First-principles data

Formula & Space group & System & Method & G$_{Hill}$ [GPa] & Young's modulus (Voigt–Reuss–Hill average) [GPa] & C$_{11}$ [GPa] & C$_{12}$ [GPa] & C$_{13}$ [GPa] & C$_{33}$ [GPa] \\
\hline
Pd$_{2}$Ir & I4/mmm & on the lattice of CoPd2 & PET-OMat-S (machine-learned potential) & 106.0 & 284.7 & 439.7 & 195.2 & 266.2 & 371.8 \\